Calculated properties

Calculations on the (010) face of InNHF in Pmn2₁ (atoms: as cut) with HSE06, as a correction to r2SCAN+rVV10 yield an ionisation energy by HSE06 of 8.92 eV and an electron affinity by HSE06 of 6.50 eV.
Calculations on the (110) face of ZnInGa₂As₃Te in Cmc2₁ (against: TiO2) with HSE06, as a correction to r2SCAN+rVV10 yield an ionisation energy by HSE06 of 5.13 eV and an electron affinity by HSE06 of 3.96 eV.